Task: estimate the r2SCAN result for Cs5P5Se12 in P-4.
Answer: r2SCAN gap without the coupling 1.73 eV
Measurements on it find an optical gap of 2.17 eV (approximate absorption edge).

Task: estimate the r2SCAN result for triclinic C₁₆H₁₁F₃O in P-1.
Answer: r2SCAN gap without the coupling 2.57 eV

Task: estimate the r2SCAN result for monoclinic Zn₂Sn₃O₈ in C2/m.
Answer: r2SCAN gap without the coupling 2.11 eV

Task: estimate the r2SCAN result for orthorhombic LiSr₃As₂H in Pnma.
Answer: r2SCAN gap without the coupling 1.82 eV

Q: What does r2SCAN give for orthorhombic AtCl₃ in Cmc2₁?
A: The r2SCAN gap without the coupling is 1.58 eV.

Q: What does r2SCAN give for C15H17F2NO in P-1?
A: The r2SCAN gap without the coupling is 3.60 eV.

Q: What does r2SCAN give for triclinic C₁₂H₈F₃N₃O in P-1?
A: The r2SCAN gap without the coupling is 2.89 eV.

Task: estimate the r2SCAN result for K2Mg3SiP4 in C222.
Answer: r2SCAN gap without the coupling 1.58 eV

Task: estimate the r2SCAN result for monoclinic Rb₂TlPaTe₄ in P2/m.
Answer: r2SCAN gap without the coupling 0.60 eV

Task: estimate the r2SCAN result for orthorhombic NaZnMoO₄(OH) in Pnma.
Answer: r2SCAN gap without the coupling 3.44 eV

Q: What does r2SCAN give for Li2ZnPdF8 in Cmmm?
A: The r2SCAN gap without the coupling is 1.70 eV.

Q: What does r2SCAN give for orthorhombic Fr₂MgSe₂ in Ibam?
A: The r2SCAN gap without the coupling is 2.48 eV.

Q: What does r2SCAN give for monoclinic Sr₄P₂BrCl in P2/m?
A: The r2SCAN gap without the coupling is 1.74 eV.

Q: What does r2SCAN give for monoclinic C₂H₃F₂NO in P2₁/c?
A: The r2SCAN gap without the coupling is 4.87 eV.

Q: What does r2SCAN give for Ti2Ni2AlSb in I-42d?
A: The r2SCAN gap without the coupling is 0.69 eV.

Task: estimate the r2SCAN result for orthorhombic BaSrCdSb₂ in Cmc2₁.
Answer: r2SCAN gap without the coupling 0.77 eV

Task: estimate the r2SCAN result for rhombohedral BaZn₃V₂O₈(OH)₂ in R-3m.
Answer: r2SCAN gap without the coupling 3.27 eV

Task: estimate the r2SCAN result for trigonal Cs₃BrCl₂ in P-3m1.
Answer: r2SCAN gap without the coupling 5.20 eV

Q: What does r2SCAN give for orthorhombic ordered Hg₀.₂₅Zn₀.₇₅O in Pmn2₁?
A: The r2SCAN gap without the coupling is 0.11 eV.

Task: estimate the r2SCAN result for monoclinic KBiW₂O₈ in C2/c.
Answer: r2SCAN gap without the coupling 3.10 eV

Q: What does r2SCAN give for rhombohedral RaSrO₂ in R-3m?
A: The r2SCAN gap without the coupling is 2.92 eV.

Q: What does r2SCAN give for monoclinic Tl₂PbTeO₈ in P2/m?
A: The r2SCAN gap without the coupling is 0.06 eV.

Q: What does r2SCAN give for orthorhombic CaAg₂F₄ in Cmmm?
A: The r2SCAN gap without the coupling is 1.44 eV.

Q: What does r2SCAN give for tetragonal FrRa₂Nb₃O₁₀ in P4/mmm?
A: The r2SCAN gap without the coupling is 1.96 eV.